Calculated properties

Crystal	Symmetry	Case	Theory	Result
YHg	Pm-3m	(110) surface	r2SCAN meta-GGA	E_vac − EF 3.62 eV
ordered Se3Br1.5Cl0.5	P1	start: r²SCAN	G₀W₀@r²SCAN	min. Eg^dir (G0W0, r2SCAN start) 1.89 eV; G₀W₀/r²SCAN gap difference Eg(direct) − Eg(fundamental) 0.04 eV
InGaO3	P63/mmc	-	DFT (PBE)	ρ_calc 6.45 g/cc; E_compound − E_competing phases 2 meV atom⁻¹; cohesive energy Ec 4.55 eV/atom
Mg2TiO4	P4122	-	PBE0	magnetic moment per atom 0.00 μB per atom